melt-quenched amorphous InGaZnO$_4$ (quench rate 270 K/ps), O atom (bonded to 1 In, 2 Ga and 1 Zn; 2.88 Å from the defect) at interstitial H (charge -1; as H on metal; nearest metals Zn at 1.6 Å, In at 2.1 Å, Ga at 2.3 Å, Ga at 2.9 Å and Ga at 3.0 Å) by r²SCAN (remark: not checked against measurements; a learned potential made the glass; usually not the lowest form at this charge; without the cell's charged background, about 0.2 eV higher per unit of positive charge; with the core hole its sign may differ) -> initial-state chemical shift of the O 1s binding energy from its mean in the defect-free film 0.53 eV, defect-induced initial-state shift in the O 1s binding energy of the same atom -0.14 eV